amorphous indium gallium zinc oxide with an atomic ratio of In:Ga:Zn = 2:2:1, In atom (with a share of the trapped electrons; neighbours O at 2.16, 2.17, 2.26 and 2.27 Å; nearest metal In at 2.79 Å; 3.98 Å from the defect) at interstitial H (charge -1; as a hydroxyl; nearest metals Zn at 2.4 Å, Zn at 2.5 Å, In at 2.8 Å, In at 2.9 Å and In at 2.9 Å) by LAK ΔSCF on r2SCAN geometries (remark: not checked against measurements; a learned potential made the glass; metals trap two of the electrons, and in HSE06 such forms are almost never as stable as charge +1; includes a lasting rearrangement of the glass; without the cell's charged background, about 0.2 eV higher per unit of positive charge) → In 3d core-level shift (CLS) from the mean In binding energy in the pristine film -0.46 eV
a-InGaZnO4, In atom (with a share of the trapped electrons; neighbours O at 2.12, 2.15 and 2.19 Å; nearest metal Zn at 2.63 Å; 3.6 Å from the defect) at interstitial H (charge -1; as a hydroxyl; nearest metals Ga at 2.2 Å, Zn at 2.4 Å, Ga at 2.4 Å, In at 2.9 Å and Ga at 3.0 Å) by HSE06 ΔSCF on r2SCAN geometries (remark: not checked against measurements; a learned potential made the glass; metals trap two of the electrons, and in HSE06 such forms are almost never as stable as charge +1; includes a lasting rearrangement of the glass; without the cell's charged background, about 0.2 eV higher per unit of positive charge) → In 3d core-level shift (CLS) from the mean In binding energy in the pristine film -0.47 eV
amorphous In-Ga-Zn oxide (In:Ga:Zn = 1:1:4), In atom (with a share of the trapped electrons; neighbours O at 2.14 and 2.20 Å; nearest metal Zn at 2.62 Å; 3.81 Å from the defect) at an O vacancy holding one H (charge -1; as H on metal; the missing O was bonded to 1 Ga and 2 Zn; nearest metals Ga at 1.9 Å, Zn at 2.0 Å, Zn at 2.5 Å, Zn at 3.5 Å and Zn at 3.6 Å) by r2SCAN ΔSCF (remark: not checked against measurements; a learned potential made the glass; metals trap two of the electrons, and in HSE06 such forms are almost never as stable as charge +1; includes a lasting rearrangement of the glass; without the cell's charged background, about 0.2 eV higher per unit of positive charge) → In 3d core-level shift (CLS) from the mean In binding energy in the pristine film -0.01 eV
amorphous indium gallium zinc oxide with an atomic ratio of In:Ga:Zn = 2:1:2, In atom (neighbours O at 2.02, 2.10, 2.20, 2.37 and 2.42 Å; nearest metal Zn at 3.15 Å; 2.07 Å from the defect) at an O vacancy (charge +2; the missing O was bonded to 2 In and 1 Zn; nearest metals In at 2.1 Å, In at 2.4 Å, Zn at 2.7 Å, Ga at 3.1 Å and Zn at 3.4 Å) by r2SCAN ΔSCF (remark: not checked against measurements; a learned potential made the glass; without the cell's charged background, about 0.2 eV higher per unit of positive charge) → In 3d core-level shift (CLS) from the mean In binding energy in the pristine film 0.70 eV
amorphous In-Ga-Zn oxide (In:Ga:Zn = 10:1:1), In atom (with a share of the trapped electrons; neighbours O at 2.16, 2.18 and 2.22 Å; nearest metal In at 2.90 Å; 2.62 Å from the defect) at interstitial H (charge -1; as a hydroxyl; nearest metals In at 2.4 Å, In at 2.5 Å, In at 2.5 Å, In at 2.6 Å and In at 3.1 Å) by HSE06 ΔSCF on r2SCAN geometries (remark: not checked against measurements; a learned potential made the glass; it may ionize in a larger cell; metals trap two of the electrons, and in HSE06 such forms are almost never as stable as charge +1; includes a lasting rearrangement of the glass; without the cell's charged background, about 0.2 eV higher per unit of positive charge) → In 3d core-level shift (CLS) from the mean In binding energy in the pristine film -0.61 eV
amorphous indium gallium zinc oxide with an atomic ratio of In:Ga:Zn = 4:2:3, In atom (with a share of the trapped electrons; neighbours O at 2.11, 2.13, 2.14, 2.22 and 2.39 Å; nearest metal In at 2.99 Å; 2.27 Å from the defect) at an O vacancy (charge 0; the missing O was bonded to 3 In and 1 Zn; nearest metals In at 1.9 Å, In at 2.2 Å, Zn at 2.3 Å, In at 2.3 Å and Zn at 3.2 Å) by r2SCAN ΔSCF (remark: not checked against measurements; a learned potential made the glass; it may ionize in a larger cell) → In 3d core-level shift (CLS) from the mean In binding energy in the pristine film -0.29 eV
amorphous indium gallium zinc oxide with an atomic ratio of In:Ga:Zn = 5:1:3, metal with a share of the trapped electrons at an O vacancy (charge 0) by HSE06 ΔSCF on r2SCAN geometries (remark: not checked against measurements; a learned potential made the glass; some sites may ionize in a larger cell; some sites aren't minima in HSE06) → ΔE_B(In 3d) relative to the In average in the defect-free film (mean of the 6 sites coordinated to 5 O) -0.48 eV
amorphous In-Ga-Zn oxide (In:Ga:Zn = 1:1:2), random atom, defect-free by r2SCAN ΔSCF (remark: not checked against measurements; a learned potential made the glass) → mean In 3d binding energy of 12 sites minus that of all In atoms in the defect-free film -0.11 eV, lowest In 3d core-level shift among 12 sites, relative to the mean In 3d binding energy of the defect-free film -0.61 eV, highest In 3d core-level shift among 12 sites, relative to the mean In 3d binding energy of the defect-free film 0.16 eV, 1-standard-deviation spread of the In 3d XPS chemical shift over 12 sites 0.23 eV, ΔE_B(In 3d) relative to the In average in the defect-free film (mean of the 4 sites coordinated to 5 O) 0.00 eV, ΔE_B(In 3d) relative to the In average in the defect-free film (mean of the 8 sites coordinated to 6 O) -0.17 eV